Formula  Symmetry  System  Method  Result
wurtzite GaN  P63mc  interstitial Pd  HSE06  nearest-neighbour distance dNN of Pd (neighbour: N), charge +2 2.08 Å; nearest-neighbour distance dNN of Pd (neighbour: N), charge +1 1.90 Å; nearest-neighbour distance dNN of Pd (neighbour: N), charge 0 2.00 Å
sinoite (disilicon dinitride oxide)  -  palladium interstitial  DD-RSH-CAM  nearest-neighbour distance dNN of Pd (neighbour: N), charge +2 2.25 Å; nearest-neighbour distance dNN of Pd (neighbour: O), charge +1 2.32 Å; nearest-neighbour distance dNN of Pd (neighbour: N), charge 0 2.50 Å; nearest-neighbour distance dNN of Pd (neighbour: Si), charge -2 2.27 Å; nearest-neighbour distance dNN of Pd (neighbour: Si), charge -4 2.42 Å